Formula & System & Method & Remark & Result \\
\hline
gas-phase reaction MoCl5 + cyclo[OSiH2OSiH2OSiH2] → Mo(OSiH2OSiH2OSiH2Cl)Cl4 & second reactant: a molecular model of a siloxane ring of three Si; surface modeled: silica & ωB97X-D3(BJ) & the new group bends back onto the metal, which a surface may not allow; the bond is only partly broken in the product & Mo···Cl separation in the product after cleavage of this bond 2.76 Å; Mayer bond order between the formerly bonded Mo and Cl atoms in the product 0.37; Mo–O internuclear separation for the product's new bond 1.80 Å; product Mayer bond order for the newly created Mo–O bond 1.09; Si–Cl internuclear separation for the product's new bond 2.10 Å; product Mayer bond order for the newly created Si–Cl bond 0.95 \\
gaseous GaMe(nPr)⁺ & singlet, cation of: methyl(propyl)gallium & ωB97X-D3(BJ) & - & Hirshfeld atomic charge of Ga 0.80 e; Hirshfeld charge of the methyl ligand 0.05 e; Hirshfeld charge on the propyl ligand 0.16 e \\